Calculated properties

ordered PtGe0.5Si0.5 (space group Pmn2_1), (100) surface plane, thickness t = 5.5 Å by PBE → avg. NN distance r_NN 2.433 Å, extent of the slab's atomic coordinates along the surface normal 3.829 Å, smallest interatomic separation 2.393 Å
LiCl (space group P63mc), (10-10) surface, 6.8 Å film by PBE → avg. NN distance r_NN 2.296 Å, extent of the slab's atomic coordinates along the surface normal 4.702 Å, smallest interatomic separation 2.264 Å
CoPd5I2 (space group I4/mmm), two-dimensional crystal, thickness of 2 layers by rVV10 → avg. NN distance r_NN 2.753 Å, z_max − z_min of the atomic positions 17.81 Å, mean interlayer d-spacing 10.18 Å
Ta3CN2 (space group Amm2), (010) surface plane, thickness t = 13.8 Å by PBE → avg. NN distance r_NN 2.071 Å, extent of the slab's atomic coordinates along the surface normal 12.89 Å, smallest interatomic separation 1.983 Å
D03 Fe3Ga, (110) surface plane, thickness t = 6.0 Å by PBEsol → avg. NN distance r_NN 2.443 Å, extent of the slab's atomic coordinates along the surface normal 4.354 Å, smallest interatomic separation 2.405 Å
TiAl4 (space group C2/m), (110) surface plane, thickness t = 9.0 Å by PBE → avg. NN distance r_NN 2.692 Å, extent of the slab's atomic coordinates along the surface normal 8.089 Å, smallest interatomic separation 2.652 Å
VMnSi4 (space group C2/m), (100) surface plane, thickness t = 3.8 Å by PBEsol → avg. NN distance r_NN 2.429 Å, extent of the slab's atomic coordinates along the surface normal 2.422 Å, smallest interatomic separation 2.399 Å
NiCuAl (space group Cm), (010) surface plane, thickness t = 5.5 Å by PBE → avg. NN distance r_NN 2.413 Å, extent of the slab's atomic coordinates along the surface normal 4.365 Å, smallest interatomic separation 2.324 Å
MgGeN2 (space group P3m1), (11-20) surface, 9.7 Å film by PBE → avg. NN distance r_NN 1.878 Å, extent of the slab's atomic coordinates along the surface normal 8.624 Å, smallest interatomic separation 1.757 Å
Co3Pd (space group Imm2), (100) surface plane, thickness t = 7.7 Å by PBEsol → avg. NN distance r_NN 2.383 Å, extent of the slab's atomic coordinates along the surface normal 6.813 Å, smallest interatomic separation 2.315 Å
tungsten disulphide (space group P6_3/mmc), two-dimensional crystal, thickness of 5 layers by PBE+D3(BJ) → avg. NN distance r_NN 2.408 Å, z_max − z_min of the atomic positions 27.47 Å, mean interlayer d-spacing 6.079 Å
Ge4Si3C (space group Cm), (010) surface plane, thickness t = 3.8 Å by PBEsol → avg. NN distance r_NN 2.102 Å, extent of the slab's atomic coordinates along the surface normal 3.810 Å, smallest interatomic separation 1.819 Å
SrZrO3 (space group Pnma), (100) surface, 8.7 Å film by PBEsol → avg. NN distance r_NN 2.112 Å, extent of the slab's atomic coordinates along the surface normal 7.617 Å, smallest interatomic separation 1.924 Å
2H-MoTe2 (space group P63/mmc), sheet, 2 layers by rev-vdW-DF2 → avg. NN distance r_NN 2.737 Å, z_max − z_min of the atomic positions 10.70 Å, mean interlayer d-spacing 7.064 Å
ordered PtS0.5SeTe0.5 (space group P3m1), two-dimensional crystal, number of layers: 1 by PBE+D3(BJ) → avg. NN distance r_NN 2.527 Å, z_max − z_min of the atomic positions 7.686 Å, a-axis length 3.777 Å
ordered Hf0.5Zr0.5O2 (space group P-42_1m), (001) surface plane, thickness t = 6.4 Å by r2SCAN → avg. NN distance r_NN 1.953 Å, extent of the slab's atomic coordinates along the surface normal 4.947 Å, smallest interatomic separation 1.939 Å